First-principles data

With rev-vdW-DF2, we obtain for an ordered monolayer of the alkene C8H7F9 (Si-H* + R-CH=CH2 → Si-CH2CH2R*, R = 1H,1H,2H,2H-perfluorohexyl) on Si(111), with one H on each top Si atom (remark: this kind of calculation missed its lab check) a grafting density giving the lowest per-molecule energy (of 2.23, 2.61 and 3.13) of 2.23 molecules/nm². With DD-r²SCAN + one-dimensional multiphonon theory with HSE06 coupling, we obtain for palladium incorporated on the zirconium sublattice (Pd_Zr) in monoclinic zirconia (total magnetization (μB): 1 for q = -1, 0 for q = -2, metastable minimum for q = -2) (remark: a lower electronic state was found; such values missed their lab check badly, and real capture can be far faster) an electron-capture cross section of the -1 charge state at room temperature, direct multiphonon process of 6e-22 cm².